Crystal & Space group & Case & Method & Result \\
\hline
FePt2Ni & Pmmm & uniaxial strain ∥ [001]: +1.2% & MACE-MPA-0 (machine-learned potential) & ΔE vs. the undeformed cell 1.430 meV atom⁻¹; tension-positive uniaxial stress 2.705 GPa \\
SiO2 & I41/amd & under biaxial strain of +3% in the (100) plane & SevenNet-0 (machine-learned potential) & ΔE vs. the undeformed cell 17.44 meV atom⁻¹; avg. in-plane stress (+ = tension) 9.916 GPa \\
ordered Ta0.5Nb0.5C & P4/mmm & uniaxial strain ∥ [110]: +0.75% & PET-OMat-S (machine-learned potential) & ΔE vs. the undeformed cell 1.086 meV atom⁻¹; tension-positive uniaxial stress 4.032 GPa \\
GaBNP & P-6m2 & +2.4% uniaxial deformation along [11-20], cell otherwise fixed & PBE+D3(BJ) & ΔE vs. the undeformed cell 10.67 meV atom⁻¹; tension-positive uniaxial stress 9.491 GPa \\
Ga2AlP3 & Cmc21 & (100) in-plane biaxial strain of +2.4%, no out-of-plane cell relaxation & GFN1-xTB (tight binding) & ΔE vs. the undeformed cell 12.57 meV atom⁻¹; avg. in-plane stress (+ = tension) 3.601 GPa \\
CoAl & P213 & +1.2% shear deformation between [110] and [001] & PET-OMAD-S (machine-learned potential) & ΔE vs. the undeformed cell 0.344 meV atom⁻¹; τ_shear 0.821 GPa \\
In5Ga2PAs6 & R3m & under biaxial strain of -1.5% in the (0001) plane & SevenNet-0 (machine-learned potential) & ΔE vs. the undeformed cell 3.623 meV atom⁻¹; avg. in-plane stress (+ = tension) -1.428 GPa \\
ordered CdS0.5Te0.5 & P3m1 & uniaxial strain ∥ [11-20]: +0.5% & PBE+D3 & ΔE vs. the undeformed cell 0.072 meV atom⁻¹; tension-positive uniaxial stress 0.176 GPa \\
GeSi2O6 & C222 & under biaxial strain of +2.4% in the (100) plane & DFT (PBEsol) & ΔE vs. the undeformed cell 8.378 meV atom⁻¹; avg. in-plane stress (+ = tension) 4.018 GPa \\
W2MoS5Se & - & sheet, -0.5% uniaxial strain along a shortest lattice vector & GFN1-xTB (tight binding) & ΔE vs. the undeformed cell 0.241 meV atom⁻¹; 2D uniaxial stress σ (positive in tension) -0.515 N/m \\
2H-WSe2 & - & under biaxial strain of +1% in the (0001) plane & GFN1-xTB (tight binding) & ΔE vs. the undeformed cell 2.342 meV atom⁻¹; avg. in-plane stress (+ = tension) 1.950 GPa \\
InGa2AlSb4 & R3m & uniaxial strain ∥ [0001]: +1.5% & DFT (r2SCAN) & ΔE vs. the undeformed cell 1.983 meV atom⁻¹; tension-positive uniaxial stress 1.382 GPa \\